First-principles data

| formula | space group | functional | result |
|---|---|---|---|
| Rh3Te8 | R-3 | r2SCAN | T<sub>c</sub> using a Morel–Anderson pseudopotential μ* of 0.10 0.23 K; T<sub>c</sub> using a Morel–Anderson pseudopotential μ* of 0.16 0.00 K |
| trigonal K<sub>3</sub>O<sub>14</sub>V<sub>5</sub> | P31m, #157 | r2SCAN | first-neighbor distance r(V–O) 1.60 Å; first-neighbor distance r(K–O) 2.83 Å |
| trigonal AlGeP | P3m1, #156 | HSE06+SOC | thermoelectric power of the undoped crystal at 600 K with density-of-states scattering 509 uV/K; thermoelectric power of the undoped crystal at 900 K with density-of-states scattering 287 uV/K |
| tetragonal Ba<sub>3</sub>Hf<sub>2</sub>O<sub>7</sub> | I4/mmm, #139 | r2SCAN | electronic part of the relative permittivity (ε<sub>el</sub>) 4.16; ionic permittivity 26.0; optical index n 2.04; birefringence 0.012; optical reflectivity at photon energies below E<sub>g</sub> 0.117; electronic polarizability 23.3 Å³ per formula unit |